Computed values

With DD-PBE0 on HSE06 geometries, we obtain for N_O-Ga_Zr in monoclinic zirconium oxide in P21/c (charge +3, spin 1/2, on the O site with 3 Zr at a mean 2.09 Å, about C1 symmetry, nucleus: Zr with 7 O at 2.07 to 2.31 Å, 3.26 Å from the atom with the most spin) a quadrupolar coupling constant of ⁹¹Zr of -45.7 MHz and a Voronoi spin population of the atom of 0.012 electrons.